BaMgCuAs2 (I-4m2)
functional: WC
near-Fermi-level density of states (DOS, window half-width ≈ 0.2 eV): 0.478 states/eV per atom

H2Se3TeY2 (#6)
functional: rVV10
K_0: 26 GPa

CCuS2W2 (#156)
functional: HSE
theoretical band-gap energy: 0.00 eV

Cu2HgSSe3Ti (#8)
functional: SevenNet-l3i5+D3(BJ) (machine-learned potential)
volume per atom: 22.3 Å3/atom

Ag4SnSb (P4/mmm), +1.5% biaxial strain in the (110) plane
functional: PBEsol+SOC
theoretical band-gap energy: 0.00 eV

GaMgOP (#29)
functional: r²SCAN
lowest Γ-point phonon frequency excluding acoustic modes (imaginary reported as negative): 94.28 1/cm
direction-averaged optical dielectric constant: 6.292
polarization-averaged long-wavelength refractive index: 2.508

S2SeTeZn4 (#6), +1.6% strain applied along the [100] axis
functional: GGA-PBEsol
volume per atom: 22.2 Å3/atom

titanium arsenide (TiAs) (#194), +4.5% strain applied along the [11-20] axis
functional: GGA-PBEsol
electron-phonon interaction constant lambda: 0.195
mean free path of electrons at 300 K: 6.621 nm

Hf3S2Se3Te (P3m1), -1.6% biaxial strain in the (0001) plane
functional: optB88-vdW
near-Fermi-level density of states (DOS, window half-width ≈ 0.2 eV): 0.179 states/eV per atom

CdF6Ir (#148)
functional: HSE
ΔE_f: -1.90 eV/atom

CdS2SeTeZn3 (#25)
functional: GLLB-SC
remark: doubtful
hole effective mass (harmonic mean over directions): 0.318 m_0

Ge2NbTa2Zr (#99)
functional: r2SCAN+SOC
ΔE_f: -0.53 eV/atom

Hf8CN (Fm-3m)
functional: r²SCAN
volume per atom: 18.5 Å3/atom

Sc4AsP2Bi (P2/m)
functional: r²SCAN
ρ: 5.166 g/cm^3
average nearest-neighbor distance: 2.704 Å
a-axis length: 6.759 Å
lattice parameter b: 3.879 Å
unit-cell edge length c: 6.822 Å
angle between the a and c axes of the conventional cell: 109.1 degrees

CdPb3Te4 (#47), (001)-plane biaxial strain: -1%
functional: PET-OMAD-S (machine-learned potential)
volume per atom: 31.4 Å3/atom

SrPbHf2O6 (Imm2), +1% uniaxial strain along [001]
functional: r²SCAN
largest Pb–ligand distance in the first coordination shell: 2.720 Å
average transverse strain: -0.294 %